First-principles data

HSE06 hybrid DFT gives an O vacancy with added 2 H near the interface of amorphous Al2O3 on bixbyite In2O3(001) (0.0 Å into the bixbyite In2O3 from interface 1) (remark: one site in one model; the passivant doesn't stay bonded at the defect; a nearby site is lower; a lower state of another sort isn't counted; its depth differs with its charge; not checked against measurements) a binding energy (positive if bound) relative to 2 separate atoms of interstitial H 7.3 Å into the bixbyite In2O3 (Fermi level at the VBM of bixbyite In2O3) of -1.35 eV and a binding energy (positive if bound) relative to 2 separate atoms of interstitial H 7.3 Å into the bixbyite In2O3 (Fermi level at mid-gap of bixbyite In2O3) of -1.35 eV.